TiHfCN (R3m), (11-20) surface, 9.4 Å film | PET-OMat-S (machine-learned potential) | surface energy 2.94 J/m2
(001)-oriented orthorhombic Ta2NbC3 surface (Immm, No. 71), thickness t = 9.4 Å | PET-MAD-S 1.6 (machine-learned potential) | surface energy 3.59 J/m2
(001)-oriented orthorhombic TaNb2CN2 surface (Immm, No. 71), thickness t = 18.7 Å | PET-OMat-S (machine-learned potential) | surface energy 1.42 J/m2
(110)-oriented tetragonal Fe2Ni surface (I4/mmm, No. 139), thickness t = 5.2 Å | PBEsol | surface energy 2.76 J/m2